First-principles data

MP2 (PySCF, basis: jun-cc-pV(Q+d)Z) predicts that the formation of HOH$_2$Si–Al(OH)–SH from Al(OH) and HOH$_2$Si–SH by insertion has a binding energy (BE) of the intermediate complex of 28.98 kJ/mol.